Computed values

InCuGeSe₄ (space group I4̄), +1% equibiaxial strain in (001) | PBE+D3(BJ) | energy relative to the unstrained structure: 0.572 meV/atom | average in-plane stress (tensile positive): 0.359 GPa
SnMn₃C (space group Pm3̄m), +2.4% biaxial (111) strain at constant perpendicular cell length | GGA-PBEsol (remark: doubtful) | energy relative to the unstrained structure: 20.78 meV/atom